Compound, Symmetry, System, Method, Result
Hf4Zr2FeAs2, Amm2, -, PBEsol, N(E) within ~0.2 eV of E_F 0.873 states/eV per atom
A15 Ta3Au, -, -3% equibiaxial strain in (111), OFR2, N(E) within ~0.2 eV of E_F 1.286 states/eV per atom
Cr3B4, Immm, -, LDA, N(E) within ~0.2 eV of E_F 0.655 states/eV per atom
Ta2CrMo, P4/mmm, -, HSE06, N(E) within ~0.2 eV of E_F 0.729 states/eV per atom; average band velocity magnitude at E_F 6.211 10⁵ m/s